Calculated properties

Compound  Symmetry  Case  Method  Remark  Result
Ga4SnO8  #12  Al substitutional on Ga (4-fold site), substitution level 1/8  optB88-vdW  -  ΔE_sub -3.25 eV
ordered InAl2.5Ga0.5NAs3  #8  -  PBE+D2  doubtful: it includes the strain energy of another functional's geometry  formation energy referenced to the Pmm2 phases of InGa3NAs3 and InAl3NAs3 9.699 meV/atom
GaAl5N3As3  P3m1  neutral N vacancy (site 2 of 3), 48-atom cell  PBEsol  -  density of electronic states g(E) within roughly 0.4 eV on either side of the Fermi level 0.166 states/eV per atom
NiAl  -  (110) film, roughly 12 Å in thickness, outermost Al sites occupied by Sn  PBE  -  density of electronic states g(E) within roughly 0.2 eV on either side of the Fermi level 0.496 states/eV per atom